Computed values

r2SCAN+rVV10 predicts that ScSnCl4F (space group C2, #5) has an atomic volume of 23.8 A^3/atom.
r²SCAN gives theta-CuGa2 a ΔEf of -0.08 eV per atom.
r²SCAN predicts that SrGa2SbH2 (space group Cm) has a crystal density of 4.62 g/cc, a ΔE vs. competing phases of 33 meV/atom and a cohesive energy of the solid of 2.89 eV per atom.
GGA-PBEsol predicts that Na2CO3 (space group Cc) has an electronic dielectric constant of 2.37, a lowest Γ-point optical vibrational wavenumber of 99 cm^-1, a highest Γ-point phonon frequency including LO–TO splitting of 1536 cm^-1 and a Pekar factor 1/ε∞ − 1/ε_0 of 0.280.
r²SCAN predicts that WC-type ZrS (space group P-6m2) has a ΔEf of -1.86 eV per atom.
GGA-PBEsol gives LiRh3H8 (space group Pm-3m, #221) a crystal density of 6.75 g/cc and an electronic DOS g(EF) of 0.34 per eV per atom.
r2SCAN+rVV10 predicts that KBaAu4 (space group P6/mmm, #191) has a ΔEf of -0.49 eV per atom.
r²SCAN predicts that BaSrPdO3 (space group Imm2, #44) has a crystal density of 6.44 g/cc and a cohesive energy of the solid of 4.97 eV per atom.
r2SCAN+rVV10 predicts that NaIn2Te4 (space group I422, #97) has an atomic volume of 33.8 A^3/atom.
r²SCAN predicts that LaPtPb (space group P-62m, #189) has a ΔEf of -1.00 eV per atom.
optB86b-vdW predicts that bismuth chloride (space group Cmcm, #63) has a crystal density of 5.19 g/cc. In experiments on BiCl3 (Pna21), the density is 4.75 g/cm³ (given as specific gravity).
r2SCAN+rVV10 predicts that SrThN2 (space group R-3m, #166) has a lowest Γ-point optical vibrational wavenumber of 88 cm^-1, a highest Γ-point phonon frequency including LO–TO splitting of 531 cm^-1 and an average polar-mode frequency ⟨ω⟩ of 171 cm^-1.
HSE06+D3 predicts that YBeCCl (space group Pmmn, #59) has a ΔEf of -1.05 eV per atom.
r2SCAN+rVV10 predicts that PbSc2Br4Cl4 (space group C2/m, #12) (remark: without LO-TO splitting) has a highest optical phonon frequency at Γ of 335 cm^-1.
r2SCAN, from the optical spectrum predicts that Na4AuPb (space group Fmmm) has an intraband plasma energy ħω_p of 3.42 eV.
r2SCAN with independent particles and HSE06's gap, where absorption reaches 1 per μm predicts that SnWO4 (space group P213) has an optical absorption edge taken at α = 1 μm⁻¹ of 4.74 eV.